DFT results

Task: estimate the HSE06 ΔSCF on r2SCAN+rVV10 geometries result for a Hf atom (bonded to 4 N, and to O of the surface) of intact adsorbed Hf(NMe2)4 on C-type (bixbyite) In₂O₃(111) without adsorbates (surface coverage 0.56 nm⁻²) (remark: its lab check passed, but had no case like this; its calibration, in a metal, may not carry over; less sure for a transition metal in a compound).
Answer: Hf 4f7/2 core ionization energy (relative to the vacuum level of the surface with no adsorbate, calibrated using one experimental peak) 20.93 eV

Q: What does HSE06 ΔSCF on r2SCAN+rVV10 geometries give for a surface Hf atom (bonded to 5 O, and to N of the adsorbate; 0.8 Å below the adsorbate-free surface's top heavy atom) beside intact adsorbed N2H4 on pristine (001) facet of m-HfO₂ (surface coverage 0.95 nm⁻²) (remark: its lab check passed, but had no case like this; the surface is metastable, as it has a lower form; its calibration, in a metal, may not carry over; less sure for a transition metal in a compound)?
A: The Hf 4f7/2 core ionization energy (relative to the vacuum level of the surface with no adsorbate, calibrated using one experimental peak) is 22.27 eV.